Simulation summary

According to r²SCAN ΔSCF on r²SCAN+rVV10 geometries, a Ti atom (in C9H21O3Ti; bonded to 3 O, and to Si of the surface) of the adsorbed product of the step Si-H* + Ti(OiPr)4 → Si-Ti(OiPr)3* + iPrOH on H-terminated Si0.5Ge0.5(100)-(2×1) (one H per dimer atom) (coverage = 0.82/nm2) (remark: not checked against measurements; one random arrangement of the alloy; the product may have lower forms; less sure for a transition metal in a compound) has an initial-state part of the Ti 2p3/2 shift (relative to Ti bonded to 4 O in gaseous Ti(OiPr)4) of 0.73 eV.
According to r²SCAN ΔSCF on r²SCAN+rVV10 geometries, a Ti atom (bonded to 4 Cl, and to O of the surface) of intact adsorbed TiCl4 on (001)-oriented anatase TiO2 after surface hydroxylation (4.7 × 10¹⁴ terminal OH groups/cm²) (coverage = 0.78/nm2) (remark: not checked against measurements; the real surface's full reconstruction is left out; a bond of the surface opens; less sure for a transition metal in a compound) has an initial-state contribution to the titanium 2p3/2 chemical shift from titanium with 4 bonded chlorine neighbours in TiCl4 vapour of -0.04 eV.
According to r²SCAN ΔSCF on r²SCAN+rVV10 geometries, a Ti atom (in I3Ti; bonded to 3 I, and to 2 O of the surface) of reacted TiI4 (split into I3Ti (on Hf and O) and I (on Hf)) on bare monoclinic HfO2(-111) (coverage 0.76 per nm²) (remark: not checked against measurements; other products may be lower; less sure for a transition metal in a compound) has an initial-state part of the Ti 2p3/2 shift (relative to Ti bonded to 4 I in gaseous titanium tetraiodide) of -0.02 eV.